Simulation summary

When the Nb-Pd-Pt compound NbPdPt (Cmcm, #63) is calculated with r2SCAN, the Fermi-level DOS including spin-orbit effects is 0.48 per eV per atom.
When indium tin telluride (InSn₂Te₃) (P3̄m1, #164) is calculated with r²SCAN+rVV10, the Fermi-level DOS including spin-orbit effects is 0.33 per eV per atom.
When the Th-Os compound Th₇Os₃ (P6₃mc, #186) is calculated with r2SCAN, the Fermi-level DOS including spin-orbit effects is 0.87 per eV per atom.
When the Sr-La-Au compound SrLa₅Au₆ (Cmmm, #65) is calculated with r2SCAN, the Fermi-level DOS including spin-orbit effects is 0.74 per eV per atom.